DFT results

With ωB97X-D3(BJ), we obtain for gaseous AlBr3(C2H4)⁻ (doublet, anion of: tribromo(ethylene)aluminium) a largest Br-Al-C2H4 angle of 127 degrees.